Simulation summary

When Ca(OH)Br (No. 186) is calculated with r2SCAN+rVV10, the volume per atom is 17.0 A^3/atom.
We ran HSE06 on Ba2LuBiO6 (No. 87) and found that its calculated Eg is 3.39 eV.
When TaOs (No. 62) is calculated with PBE, the calculated Eg is 0.00 eV. Measurements on TaOs (phase not stated) find a band gap of 0 eV (a metal, no gap).
We ran PBE on Li3SrMnN3 (No. 148) and found that its largest site-resolved magnetic moment is 1.43 μ_B, its magnetization is 0.00 T and its energetic preference for ferromagnetism over the lowest-lying alternative ordering is -98 meV per magnetic atom.